Q: What does r2SCAN+rVV10 give for a neutral As-on-P antisite in CuPt-ordered In2PAs in R3m (28-atom cell, from the pure elements) (remark: doubtful: it includes the strain energy of another functional's geometry)?
A: The ΔE_f is -0.06 eV.